| crystal | symmetry | case | method | remark | result |
|---|---|---|---|---|---|
| Ca2NNbO3 | Cmc21, No. 36 | hole transport | r2SCAN+SOC | The holes are so heavy that they may hop rather than move in bands, which the calculation assumes | Seebeck coefficient (1e+18 cm⁻³ doping, 300 K) 780 μV K⁻¹; Seebeck coefficient (1e+19 cm⁻³ doping, 300 K) 581 μV K⁻¹; Seebeck coefficient (1e+20 cm⁻³ doping, 300 K) 385 μV K⁻¹; Seebeck coefficient (1e+21 cm⁻³ doping, 300 K) 204 μV K⁻¹ |
| CaHfGeO5 | C2/c | electrons | HSE06+SOC | - | Seebeck coefficient (1e+18 cm⁻³ doping, 300 K) -387 μV K⁻¹; Seebeck coefficient (1e+19 cm⁻³ doping, 300 K) -198 μV K⁻¹; Seebeck coefficient (1e+20 cm⁻³ doping, 300 K) -61 μV K⁻¹ |
| ZnP2 (zinc diphosphide) | Pna21, No. 33 | hole transport | r2SCAN+SOC | - | Seebeck coefficient (1e+18 cm⁻³ doping, 300 K) 554 μV K⁻¹; Seebeck coefficient (1e+19 cm⁻³ doping, 300 K) 358 μV K⁻¹; Seebeck coefficient (1e+20 cm⁻³ doping, 300 K) 188 μV K⁻¹; Seebeck coefficient (1e+21 cm⁻³ doping, 300 K) 88 μV K⁻¹ |
| orthorhombic perovskite strontium hafnium oxide | Pnma, No. 62 | hole transport | HSE06+SOC | - | Seebeck coefficient (1e+18 cm⁻³ doping, 300 K) 770 μV K⁻¹; Seebeck coefficient (1e+19 cm⁻³ doping, 300 K) 572 μV K⁻¹; Seebeck coefficient (1e+20 cm⁻³ doping, 300 K) 379 μV K⁻¹; Seebeck coefficient (1e+21 cm⁻³ doping, 300 K) 200 μV K⁻¹ |
| MgO8P2Sn | C2/m, No. 12 | negative charge carriers (e⁻) | HSE06+SOC | - | Seebeck coefficient (1e+18 cm⁻³ doping, 300 K) -420 μV K⁻¹; Seebeck coefficient (1e+19 cm⁻³ doping, 300 K) -228 μV K⁻¹; Seebeck coefficient (1e+20 cm⁻³ doping, 300 K) -77 μV K⁻¹ |
| AlB2-type hafnium diboride | P6/mmm, No. 191 | negative charge carriers (e⁻) | r2SCAN+SOC | The undoped crystal's own electrons and holes change the coefficient by 10 μV/K or more up to 10²¹ per cm³ at 300 K, up to 10²¹ at 600 K and up to 10²¹ at 900 K, and the second set's often at heavier doping and lower temperature too. Those values hang on the overlap, and on giving electrons and holes the same relaxation time. r2SCAN can close a real gap. HSE06 gives these bands no gap | Seebeck coefficient (1e+18 cm⁻³ doping, 300 K) -11 μV K⁻¹; Seebeck coefficient (1e+19 cm⁻³ doping, 300 K) -11 μV K⁻¹; Seebeck coefficient (1e+20 cm⁻³ doping, 300 K) -11 μV K⁻¹; Seebeck coefficient (1e+21 cm⁻³ doping, 300 K) -9 μV K⁻¹ |
| N2SSr4 | Cmcm, No. 63 | negative charge carriers (e⁻) | r2SCAN+SOC | The undoped crystal's own electrons and holes change the coefficient by 10 μV/K or more up to 10¹⁸ per cm³ at 900 K, and the second set's often at heavier doping and lower temperature too. Those values hang on the gap, and on giving electrons and holes the same relaxation time. r2SCAN usually makes a gap too narrow. HSE06 gives these bands a gap of 1.32 eV | Seebeck coefficient (1e+18 cm⁻³ doping, 300 K) -350 μV K⁻¹; Seebeck coefficient (1e+19 cm⁻³ doping, 300 K) -167 μV K⁻¹; Seebeck coefficient (1e+20 cm⁻³ doping, 300 K) -53 μV K⁻¹ |
| Ag2GeS3 | Imm2, No. 44 | hole transport | HSE06+SOC | - | Seebeck coefficient (1e+18 cm⁻³ doping, 300 K) 562 μV K⁻¹; Seebeck coefficient (1e+19 cm⁻³ doping, 300 K) 365 μV K⁻¹; Seebeck coefficient (1e+20 cm⁻³ doping, 300 K) 177 μV K⁻¹; Seebeck coefficient (1e+21 cm⁻³ doping, 300 K) 33 μV K⁻¹ |
| CaIn2As2 | R-3m | holes | r2SCAN+SOC | The undoped crystal's own electrons and holes change the coefficient by 10 μV/K or more up to 10¹⁸ per cm³ at 600 K and up to 10¹⁹ at 900 K, and the second set's often at heavier doping and lower temperature too. Those values hang on the gap, and on giving electrons and holes the same relaxation time. r2SCAN usually makes a gap too narrow. HSE06 gives these bands a gap of 0.45 eV | Seebeck coefficient (1e+18 cm⁻³ doping, 300 K) 309 μV K⁻¹; Seebeck coefficient (1e+19 cm⁻³ doping, 300 K) 136 μV K⁻¹; Seebeck coefficient (1e+20 cm⁻³ doping, 300 K) 40 μV K⁻¹ |
| NH6AsO4 (ADA) | I-42d, No. 122 | hole transport | r2SCAN+SOC | The holes are so heavy that they may hop rather than move in bands, which the calculation assumes | Seebeck coefficient (1e+18 cm⁻³ doping, 300 K) 819 μV K⁻¹; Seebeck coefficient (1e+19 cm⁻³ doping, 300 K) 620 μV K⁻¹; Seebeck coefficient (1e+20 cm⁻³ doping, 300 K) 422 μV K⁻¹; Seebeck coefficient (1e+21 cm⁻³ doping, 300 K) 226 μV K⁻¹ |
| Bi2Ca2O2Se3 | C2/m, No. 12 | negative charge carriers (e⁻) | r2SCAN+SOC | The undoped crystal's own electrons and holes change the coefficient by 10 μV/K or more up to 10¹⁹ per cm³ at 900 K, and the second set's often at heavier doping and lower temperature too. Those values hang on the gap, and on giving electrons and holes the same relaxation time. r2SCAN usually makes a gap too narrow. HSE06 gives these bands a gap of 0.97 eV | Seebeck coefficient (1e+18 cm⁻³ doping, 300 K) -541 μV K⁻¹; Seebeck coefficient (1e+19 cm⁻³ doping, 300 K) -349 μV K⁻¹; Seebeck coefficient (1e+20 cm⁻³ doping, 300 K) -184 μV K⁻¹; Seebeck coefficient (1e+21 cm⁻³ doping, 300 K) -62 μV K⁻¹ |
| Ba3MoO6 | P21/c | holes | r2SCAN+SOC | The holes are so heavy that they may hop rather than move in bands, which the calculation assumes | Seebeck coefficient (1e+18 cm⁻³ doping, 300 K) 754 μV K⁻¹; Seebeck coefficient (1e+19 cm⁻³ doping, 300 K) 556 μV K⁻¹; Seebeck coefficient (1e+20 cm⁻³ doping, 300 K) 358 μV K⁻¹; Seebeck coefficient (1e+21 cm⁻³ doping, 300 K) 164 μV K⁻¹ |